Simulation summary

We ran r2SCAN molecular dynamics on one impact of a neutral 25 eV Ar atom on reorganized amorphous Si₃N₄ network with fluorine and NH present (incident along the normal, aimed at a point 0.1 Å from the middle of the widest gap between the top atoms, on a line that passes 0.24 Å from H 1.7 Å below the top and 0.37 Å from N 2.5 Å below the top, slab at 0 K) (remark: not checked against measurements; one trajectory, not a mean; a learned potential made the glass) and found that its polar emission angle of reflected argon, measured from the target normal is 13 degrees and its angular deflection of the scattered argon from its initial direction is 167 degrees.

When one impact of a neutral 15 eV Ar atom on rearranged form of amorphous SiO2 with F (incident along the normal, on a line that passes 0.56 Å from F 1.4 Å below the top and 0.92 Å from Si 2.3 Å below the top, slab at 0 K) is calculated with r2SCAN molecular dynamics (remark: not checked against measurements; one trajectory, not a mean; a learned potential made the glass), the polar emission angle of reflected argon, measured from the target normal is 36 degrees and the angular deflection of the scattered argon from its initial direction is 144 degrees.